Calculated properties

formula & system & method & remark & electric quadrupole coupling constant C_Q of the ²H nucleus [MHz] & EFG tensor asymmetry \\
\hline
a-InGaZnO4 obtained at a quenching rate of 270 K ps⁻¹ & H atom (of a hydroxyl; nearest O at 0.983 and 1.98 Å; its O has In at 2.19 Å (which has 6 O), In at 2.19 Å (6 O), In at 2.42 Å (3 O)) at interstitial H (charge -1; as a hydroxyl; nearest metals In at 2.6 Å, In at 2.7 Å, Ga at 2.8 Å, In at 2.8 Å and In at 3.0 Å) & LAK on r2SCAN geometries & such values missed their lab check, which had only other elements; a learned potential made the glass; metals trap two of the electrons, and in HSE06 such forms are almost never as stable as charge +1; includes a lasting rearrangement of the glass & 0.243 & 0.04 \\